Calculated properties

formula  space group  theory  result
half-Heusler HfIrSb  -  r2SCAN  isochoric thermal pressure coefficient γ_V at 300 K from r²SCAN 3.19 MPa/K; magnitude of the average linear thermal expansion coefficient at 300 K (r2SCAN) 6.3 ppm/K
Be2C  Fm-3m  r2SCAN  isochoric thermal pressure coefficient γ_V at 300 K from r²SCAN 4.28 MPa/K
hexagonal LiNbTe2  P63/mmc, #194  r2SCAN  isochoric thermal pressure coefficient γ_V at 300 K from r²SCAN 2.47 MPa/K
monoclinic AlTaO4  C2/m, #12  r2SCAN  isochoric thermal pressure coefficient γ_V at 300 K from r²SCAN 2.00 MPa/K
rock-salt ZrC  Fm-3m, #225  r2SCAN  isochoric thermal pressure coefficient γ_V at 300 K from r²SCAN 3.96 MPa/K
trigonal Ba2H3Br  P-3m1, #164  r2SCAN  isochoric thermal pressure coefficient γ_V at 300 K from r²SCAN 2.13 MPa/K; adiabatic temperature rise per unit pressure at 300 K from r2SCAN 16.4 K/GPa
BaHf(BO3)2  R-3  r2SCAN  isochoric thermal pressure coefficient γ_V at 300 K from r²SCAN 1.14 MPa/K; absolute value of the r²SCAN thermal pressure coefficient γ_V at 300 K 1.14 MPa/K
dolomite-type BaSn(BO3)2  -  r2SCAN  isochoric thermal pressure coefficient γ_V at 300 K from r²SCAN 0.92 MPa/K; absolute value of the r²SCAN thermal pressure coefficient γ_V at 300 K 0.92 MPa/K
orthorhombic BaBiO2Cl  Cmcm, #63  r2SCAN  isochoric thermal pressure coefficient γ_V at 300 K from r²SCAN 2.25 MPa/K; adiabatic temperature rise per unit pressure at 300 K from r2SCAN 10.8 K/GPa
ε-TiH2  -  r2SCAN  isochoric thermal pressure coefficient γ_V at 300 K from r²SCAN 2.84 MPa/K
tetragonal Na2CdSnS4  I-42m, #121  r2SCAN+rVV10  isochoric thermal pressure coefficient γ_V at 300 K from r²SCAN 2.99 MPa/K; isentropic pressure derivative of temperature (∂T/∂p)_S at 300 K (vdW-corrected r2SCAN) 15.4 K/GPa